formula  system  method  remark  lowest-energy charge state over the entire GaN bandgap [e]
near-interface O vacancy in HfO2/GaN(0001)  3.7 Å into amorphous HfO2 from interface 1 (Ga face, (0001), of GaN), site bonded to 3 Hf  HISS  one site in one model; shallow levels aren't counted; includes a wider rearrangement of the stack; a lower structure may be missing  2
N3≡Ga• + OH near the polar-face SiO2/GaN interface  0.7 Å deep in GaN, interface 1, Ga-face (0001) GaN/SiO2  HISS  one site in one model; shallow levels aren't counted; a lower structure may be missing; the passivant also bonds to other atoms; its depth differs with its charge  0.00
near-interface V_O–F defect in the Al2SiO5/GaN(0001) stack  depth 1.1 Å in a-Al2SiO5 from interface 2 with the N face (000-1) of GaN  HISS  one site in one model; shallow levels aren't counted  1
near-interface V_O–F defect in the Al2O3/GaN(0001) stack  depth 1.1 Å in a-Al2O3 from interface 1 with the Ga face (0001) of GaN  HSE06 hybrid DFT  one site in one model; shallow levels aren't counted; includes a wider rearrangement of the stack  1
As_Si substituent at a Si dangling-bond site with three N back-bonds near the Si3N4/polar-GaN interfaces  depth 1.0 Å in a-Si3N4 from interface 2 with the N face (000-1) of GaN  TASK  one site in one model; shallow levels aren't counted  0.00